DFT results

Crystal  Symmetry  Case  Theory  Remark  Result  measured
hexagonal diamond Si  P63/mmc  -1% uniaxial strain along [0001]  HSE12  -  computed smallest valence-to-conduction band gap at the same k-point 1.925 eV; E(ε) − E(0) 1.420 meV atom⁻¹; uniaxial stress (tension positive) -2.243 GPa  unstrained Si (diamond, Fd-3m): smallest direct gap = 3.4 eV (approximate)
RbMgBi  P4/nmm  -  TPSS  -  computed smallest valence-to-conduction band gap at the same k-point 0.524 eV  -
rhombohedral Sb  R-3m  -0.5% biaxial strain in the (11-20) plane  DFT (PBEsol)  -  computed band gap 0.00 eV  unstrained Sb (amorphous): band gap = 0.1 eV
InGa4AlNP5  Cm  -  DFT (PBEsol)  -  G$_{VRH}$ 50.38 GPa; E$_{VRH}$ 127.3 GPa; maximum zone-centre phonon frequency ω$_{max}$ of the modelled cell 549.0 cm⁻¹; E$_{mix}$ (ref. In$_{5}$AlNP$_{5}$ and Ga$_{5}$AlNP$_{5}$, both Cm) -37.70 meV atom⁻¹; ν$_{VRH}$ 0.264; theoretical Vickers hardness (H$_{v}$, empirical model) 7.607 GPa  -
TaLuAs$_{2}$  P6$_{3}$/mmc  -  DFT (PBEsol)  -  lowest zone-center optical phonon frequency (negative if imaginary) 64.76 cm⁻¹  -
Zn$_{2}$AuBaSi  I4mm  -  DFT-LDA  -  lowest zone-center optical phonon frequency (negative if imaginary) 80.40 cm⁻¹  -
SnNi$_{4}$Zr  F$\bar{4}$3m  -  BEEF-vdW  -  density of states N(E) averaged over approximately E$_{F}$ ± 0.2 eV 1.098 states/eV per atom  -
PdPbF6  R-3m  -  MS0  doubtful  m$_{h}$* (harmonic average over directions) 2.420 m_e  -
YLa$_{2}$Al  P4/mmm  -  DFT (PBEsol)  -  lowest zone-center optical phonon frequency (negative if imaginary) -27.78 cm⁻¹  -
ordered Mg$_{0.5}$Cd$_{0.5}$S  R3m  -0.75% biaxial strain in the (0001) plane  PBEsol+D3(BJ)  -  E(ε) − E(0) 0.814 meV atom⁻¹; average in-plane stress (tensile positive) -0.752 GPa  -
NiCu$_{3}$PdSc  R3m  -  HSE06 hybrid DFT  -  computed band gap 0.00 eV  -
Ba$_{4}$SbICl$_{4}$  Cm  -  HSE06 hybrid DFT  -  average volume per atom 39.1 A^3/atom  -